crystal	space group	system	theory	remark	result
HfTi3C4	Pm-3m	-	r²SCAN	-	E_form -0.95 eV/atom
AlTe	P63/mmc	-	Boltzmann equation in r2SCAN+rVV10	-	coherence fraction κC/(κP + κC) at room temperature from r2SCAN BTE calculations 0.27 %; max-to-min anisotropy ratio of the phonon thermal conductivity at room temperature from r²SCAN BTE calculations 13.74; r2SCAN BTE phonon thermal conductivity κph in the direction of poorest heat conduction at room temperature 1.77 W/m-K; average phonon linewidth-to-frequency ratio at room temperature from the Boltzmann transport equation with r2SCAN 0.51 %; average κ_lat (r2SCAN+vdW, 300 K) 16.8 W/m-K
LiNbNiO4	P4_122	-	HSE06	-	largest local moment 1.69 Bohr magnetons; magnetisation μ0M 0.00 T; energetic preference for ferromagnetism over the lowest-lying alternative ordering -2 meV per magnetic atom
BaS2Sn	P2_1/c	-	r2SCAN's bands fitted to HSE06's (with spin-orbit coupling)	-	band gap used in the calculation (HSE06 with spin-orbit coupling) 2.36 eV
MgN2Zr	R-3m	-	Boltzmann equation in the hybrid HSE06	-	relative coherence contribution to the lattice thermal conductivity at room temperature (BTE, HSE06) 1.68 %; κL,max/κL,min at room temperature (HSE06, BTE) 1.77; lowest principal lattice thermal conductivity (LTC) at room temperature from an HSE06 phonon BTE calculation 10.94 W/m-K; average phonon broadening relative to mode frequency at room temperature from the BTE with the HSE06 hybrid functional 1.88 %; κl,avg (HSE06, T = 300 K) 16.6 W/m-K
N2TiZn	Pna2_1	-	HSE06, without spin-orbit coupling	-	computed energy gap of the photodiode's absorbing layer 3.54 eV
NTaZr	P4/nmm	-	r²SCAN	-	total magnetic moment per atom 0.00 Bohr magnetons per atom
CaGeO5Zr	P-1	-	r2SCAN with the gap of HSE06, with independent particles	-	imaginary part of the film's refractive index at 365 nm 0.00; index of refraction of the film at 365 nm 1.93
CaSnF4	P4/mmm	-	HSE06	-	computed band gap Eg 4.53 eV
O4TiV2	Fd-3m	-	Boltzmann equation in the hybrid HSE06	without scattering by spins	κL,max/κL,min at room temperature (HSE06, BTE) 1.00; lowest principal lattice thermal conductivity (LTC) at room temperature from an HSE06 phonon BTE calculation 28.95 W/m-K; direction-averaged lattice thermal conductivity κ_lat at room temperature from the HSE06 phonon BTE 28.95 W/m-K; HSE06 mean lattice thermal conductivity κ_lat at room temperature including boundary scattering in 50 nm grains 11.6 W/m-K
Ga2SSi (211) surface	I-42d	-	r2SCAN+rVV10	-	surface energy per unit area 0.92 J m-2
chalcopyrite LiInTe2	I-42d	-	r²SCAN	-	ε_elec from r2SCAN 6.39
monoclinic ErNbO4	-	-	r²SCAN	-	bulk modulus B 161 GPa
Nb2Se2S	P21/m	-	r²SCAN	-	bulk modulus B 78 GPa
monoclinic AlNbO4	C2/m	-	fully quasi-harmonic phonons in HSE06 (with r2SCAN's k-mesh correction)	-	αV/3 (300 K, full QHA, HSE06) 3.6 10⁻⁶/K
Ba2S3Zn	Pnma	-	r²SCAN	-	formation energy with respect to competing phases -13 meV atom⁻¹
Hg2ZnS3	Cmc21	-	r2SCAN+rVV10	-	LTC in the direction of easiest heat flow at room temperature from the phonon Boltzmann equation at the r2SCAN level 0.88 W/m-K
S7Sc5	C2/m	-	r2SCAN, for the best-conducting or the mean polarisation	above a zero of ε1 at 1.03 eV that is too damped to count	first plasmon energy Ep (best-conducting or mean polarisation) 19.52 eV
Mg2P2Sr	P-3m1	bands: hse06, direction: fastest, kelvin: 300, field: 100, length: 50, screening: 0.0239	ensemble Monte Carlo (on r2SCAN's valleys corrected by HSE06, with an input set by hand)	with an input chosen by hand	maximum electron drift velocity 1.198 10⁷ cm/s; electric field to reach 90% of the maximum electron drift velocity 57 kV/cm; v_drift (electrons, F = 100 kV/cm) 1.18 10⁷ cm/s; average energy per electron in an electric field of 100 kV/cm 0.317 eV; electron v_avg from x = 0 to 50 nm under an applied field of 100 kV/cm 1.42 10⁷ cm/s; electron mobility parallel to the electric field (Monte Carlo) 330 cm² V⁻¹ s⁻¹
O8Sr3Ta2	R-3m	-	r2SCANh	-	computed smallest direct gap 5.70 eV; mass density 6.14 g/cm³; formation energy with respect to competing phases 100 meV atom⁻¹
Ba2CdSe3	Pnma	(100) surface	r2SCAN+rVV10	-	surface energy per unit area 0.70 J m-2
MnO6Pb2W	Fm-3m	-	r2SCAN+U	-	mass density 9.36 g/cm³
CuSn2Sb3	Cc	-	r2SCAN+rVV10, harmonic	-	single-axis r.m.s. atomic displacement √⟨u²⟩ of Sn at T = 298 K (r2SCAN with van der Waals correction) 0.1171 Å
Sr5Mn5O13	P4/m	-	r2SCAN+U	-	E_form -2.59 eV/atom
Sc4RhTe	Pnma	-	r2SCAN+rVV10	-	mass density 5.32 g/cm³; formation energy with respect to competing phases -2 meV atom⁻¹; cohesive energy of the solid 5.04 eV/atom; D(EF) 0.69 per eV per atom
AlCuFe	P4/nmm	-	r²SCAN	-	volume 12.3 Å^3/atom
F6Fe4O	C2/c	-	r2SCAN+U	-	bulk modulus B 117 GPa
S3SeZn4	Pmm2	temperature: 600, bands: hse06, carriers: holes, doping: 19	phonons at Γ and the response to a field (r2SCAN+rVV10)	-	εs (AMSET input) 8.7; ħω_po 40 meV
HfZn	Pm-3m	-	r2SCAN, intrinsic part, bands filled at 300 K	-	r2SCAN spin Hall conductivity with spin polarization parallel to the spin current 0 ħ/e S/cm; r2SCAN SHC -350 ħ/e S/cm
BaRh2Ga2	Fddd	-	r²SCAN	-	shear modulus 30 GPa; tensile modulus 79 GPa
CLiMnNa2O7P	P1	-	r2SCAN+U	without LO-TO splitting	highest Γ-point phonon frequency 1508 cm-1
ScHfSn	P4/nmm	-	r2SCAN, with independent particles	-	imaginary part of the film's refractive index at 248 nm 1.97; index of refraction of the film at 248 nm 2.28